Task: estimate the r²SCAN result for Sn at the Σ5 (310)[001] symmetric tilt grain boundary in fcc Rh (1.09 solute atoms per nm²) (remark: this method missed its lab check).
Answer: minimum segregation energy over all sites, relative to the most stable bulk Rh site (negative if bound) -0.52 eV